Y2Zr2Se7 in C2/m by PBEsol => average electron effective mass 0.77 m_e